Calculated properties

Q: What does r2SCAN give for orthorhombic yttrium zirconium nitride YZr3N (Pmn21)?
A: The bulk elastic modulus is 91 GPa.

Task: estimate the r²SCAN+rVV10 result for orthorhombic rubidium praseodymium cadmium telluride RbPrCdTe3 (Cmcm).
Answer: bulk elastic modulus 21 GPa

Task: estimate the r2SCAN result for tetragonal intermetallic CaPd2Cu (I4/mmm).
Answer: bulk elastic modulus 100 GPa

Task: estimate the r²SCAN+rVV10 result for orthorhombic intermetallic Th3Pt4Zn4 (Immm).
Answer: bulk elastic modulus 135 GPa

Q: What does r2SCAN give for tetragonal BaLi2GeTe4 (I-42m)?
A: The bulk elastic modulus is 27 GPa.

Task: estimate the r²SCAN+rVV10 result for tetragonal ordered ZnTe0.75Se0.25 (I-42m).
Answer: bulk elastic modulus 56 GPa

Task: estimate the r2SCAN result for tetragonal titanium germanide Ti3Ge (I-4).
Answer: bulk elastic modulus 127 GPa

Q: What does r²SCAN+D4 give for 2H-tantalum disulfide?
A: The bulk elastic modulus is 49 GPa.